When a single Mn adatom at an A step (with a square microfacet) of Ag(111) is calculated with transition-state theory on PBEsol with r²SCAN+rVV10's prefactor (remark: the same calculation in r2SCAN+rVV10 missed its lab check on barriers; the adatom is metastable, as it's lower once it enters or rearranges the surface; only a scale, as the barrier is under 3 kT), the rate constant k(25 °C) per path for terrace hops is 1.8e+11 s⁻¹, the rate constant k(100 °C) per path for terrace hops is 2.9e+11 s⁻¹, the rate constant k(250 °C) per path for terrace hops is 4.7e+11 s⁻¹ and the rate constant k(400 °C) per path for terrace hops is 6.2e+11 s⁻¹.
We ran transition-state theory on RPBE on a single Zr adatom at a B step (with a triangular microfacet) of Au(111) (remark: the same calculation in r2SCAN+rVV10 missed its lab check on barriers; the prefactor is assumed, and may be tenfold off; only a scale, as the barrier is under 3 kT) and found that its rate constant k(100 °C) per path for terrace hops is 5.2e+11 s⁻¹, its rate constant k(250 °C) per path for terrace hops is 1.6e+12 s⁻¹ and its rate constant k(400 °C) per path for terrace hops is 3.1e+12 s⁻¹.
When a single Mg adatom at a B step (with a triangular microfacet) of Ru(0001) is calculated with transition-state theory on PBEsol (remark: the same calculation in r2SCAN+rVV10 missed its lab check on barriers; only a scale, as the barrier is under 3 kT), the rate constant k(25 °C) per path for terrace hops is 1.5e+11 s⁻¹, the rate constant k(100 °C) per path for terrace hops is 2.6e+11 s⁻¹, the rate constant k(250 °C) per path for terrace hops is 4.9e+11 s⁻¹ and the rate constant k(400 °C) per path for terrace hops is 6.9e+11 s⁻¹.
We ran transition-state theory on RPBE with PBEsol's prefactor on a single Bi adatom at a B step (with a triangular microfacet) of Pd(111) (remark: the same calculation in r2SCAN+rVV10 missed its lab check on barriers; the slab's magnetism may be an artefact; only a scale, as the barrier is under 3 kT) and found that its rate constant k(250 °C) per path for terrace hops is 1.6e+11 s⁻¹ and its rate constant k(400 °C) per path for terrace hops is 2.6e+11 s⁻¹.
We ran transition-state theory on r²SCAN+rVV10 on Zn/Ir(111) (single adatom, B step, triangular microfacet) (remark: this method missed its lab check on barriers; the program warned about an electronic state; only a scale, as the barrier is under 3 kT) and found that its rate constant k(400 °C) per path for terrace hops is 1.3e+11 s⁻¹.
We ran transition-state theory on r²SCAN+rVV10 on a single Sn adatom at a densely packed step edge of Mo(110) (remark: this method missed its lab check on barriers; the slab's magnetism may be an artefact) and found that its rate constant k(25 °C) per path for terrace hops is 28000 s⁻¹, its rate constant k(100 °C) per path for terrace hops is 1.1e+06 s⁻¹, its rate constant k(250 °C) per path for terrace hops is 6.7e+07 s⁻¹ and its rate constant k(400 °C) per path for terrace hops is 6.6e+08 s⁻¹.
We ran transition-state theory on r²SCAN+rVV10 with PBEsol's prefactor on an isolated Fe adatom at the A-type step (square microfacet) of Rh(111) (remark: this method missed its lab check on barriers; the slab's magnetism may be an artefact) and found that its rate constant k(25 °C) per path for terrace hops is 1.3e+09 s⁻¹, its rate constant k(100 °C) per path for terrace hops is 6.2e+09 s⁻¹, its rate constant k(250 °C) per path for terrace hops is 3.6e+10 s⁻¹ and its rate constant k(400 °C) per path for terrace hops is 9.6e+10 s⁻¹.
When a single Pd adatom at a densely packed step edge of Ni(100) is calculated with transition-state theory on r²SCAN+rVV10 with RPBE's prefactor (remark: this method missed its lab check on barriers), the rate constant k(25 °C) per path for terrace hops is 0.51 s⁻¹, the rate constant k(100 °C) per path for terrace hops is 180 s⁻¹, the rate constant k(250 °C) per path for terrace hops is 150000 s⁻¹ and the rate constant k(400 °C) per path for terrace hops is 6.3e+06 s⁻¹.
When a single Ag adatom at an A step (with a square microfacet) of Os(0001) is calculated with transition-state theory on r²SCAN+rVV10 (remark: this method missed its lab check on barriers), the rate constant k(25 °C) per path for terrace hops is 2.4e+10 s⁻¹ and the rate constant k(100 °C) per path for terrace hops is 5.3e+10 s⁻¹.
We ran transition-state theory on RPBE with PBEsol's prefactor on a single Hf adatom at a close-packed step of V(110) (remark: the same calculation in r2SCAN+rVV10 missed its lab check on barriers) and found that its rate constant k(25 °C) per path for terrace hops is 1e+10 s⁻¹ and its rate constant k(100 °C) per path for terrace hops is 2.7e+10 s⁻¹.
We ran transition-state theory on RPBE with PBEsol's prefactor on a single Nb adatom at a densely packed step edge of Ta(110) (remark: the same calculation in r2SCAN+rVV10 missed its lab check on barriers) and found that its rate constant k(25 °C) per path for terrace hops is 220000 s⁻¹, its rate constant k(100 °C) per path for terrace hops is 5.5e+06 s⁻¹, its rate constant k(250 °C) per path for terrace hops is 2.2e+08 s⁻¹ and its rate constant k(400 °C) per path for terrace hops is 1.6e+09 s⁻¹.
When a single Rh adatom at a B step (with a triangular microfacet) of Al(111) is calculated with transition-state theory on PBEsol with r²SCAN+rVV10's prefactor (remark: the same calculation in r2SCAN+rVV10 missed its lab check on barriers; the adatom is metastable, as it's lower once it enters or rearranges the surface; the prefactor is assumed, and may be tenfold off), the rate constant k(25 °C) per path for terrace hops is 1.6e+09 s⁻¹, the rate constant k(100 °C) per path for terrace hops is 7.3e+09 s⁻¹, the rate constant k(250 °C) per path for terrace hops is 4.1e+10 s⁻¹ and the rate constant k(400 °C) per path for terrace hops is 1.1e+11 s⁻¹.